Simulation summary

tetragonal TiTa$_{5}$Nb$_{4}$ (space group P4/mmm)
functional: DFT-r2SCAN
N(E$_{F}$) with SOC: 1.28 per eV per atom
spin-orbit-corrected cohesive energy E$_{coh}$: 6.74 eV/atom